{"compound": "SrCaMgTeO6", "space_group": "Cm, monoclinic", "method": "r²SCAN", "mean atomic volume [Å3/atom]": 12.1}